Within r2SCAN, a (001)-oriented film of Ni2Co6Fe (~10 Å thick, indexed on the ordered crystal's axes) is found to have a net magnetic moment μ of 1.69 μB/atom. Within HSE12, the (11-20) surface of Tl2MnSnCl6 [R-3] (11.1 Å film) (remark: not the ground state) is found to have a net magnetic moment μ of 0.50 μB/atom. Within LDA, orthorhombic MnNiGe [Pnma] is found to have a net magnetic moment μ of 1.03 μB/atom. A (100)-oriented film of NiTiBaAs2 (~12 Å thick, outermost Ti replaced by Zr) was studied in HSE06, where its net magnetic moment μ equals 0.00 μB/atom. Within r2SCAN, a (001) film of Ti2TaNb8 (about 12 Å thick (on the ordered crystal's own axes), with V for the outermost Nb) is found to have a net magnetic moment μ of 0.40 μB/atom. The (010) surface of Cr2Pd6Ni [Fmmm] (11.1 Å film) was studied in r2SCAN (remark: not the ground state), where its net magnetic moment μ equals 0.86 μB/atom. Within r2SCAN, Ga6FeY2(111) [No. 225] (t_film = 4.9 Å) is found to have a net magnetic moment μ of 0.24 μB/atom. Within PBEsol, MnTi4Te4 [No. 87] is found to have a net magnetic moment μ of 0.18 μB/atom. Within HSE06, Np2AsP [P4/mmm] is found to have a net magnetic moment μ of 1.96 μB/atom. Bi2MnMgS4Br2(010) [No. 12] (t_film = 7.8 Å) was studied in r2SCAN (remark: not the ground state), where its net magnetic moment μ equals 0.50 μB/atom. Within PBEsol, the (100) surface of FeCuAl [P4/nmm] (5.8 Å film) is found to have a net magnetic moment μ of 0.81 μB/atom. A (110)-oriented film of PtLa (~13 Å thick, outermost La replaced by Gd) was studied in r2SCAN, where its net magnetic moment μ equals 1.22 μB/atom. Within HSE06, the (10-10) surface of NiAgCu4 [P-3m1] (9.0 Å film) is found to have a net magnetic moment μ of 0.15 μB/atom. A (10-10)-oriented film of GaCo3Mg2 (~8 Å thick, indexed on the ordered crystal's axes, outermost Co replaced by Ru) was studied in r2SCAN, where its net magnetic moment μ equals 0.70 μB/atom. Within rev-vdW-DF2, MnHgF6 [No. 12] is found to have a net magnetic moment μ of 0.38 μB/atom. Ga4Ni4RuFe3Mn4 [No. 215] was studied in PBEsol, where its net magnetic moment μ equals 1.01 μB/atom.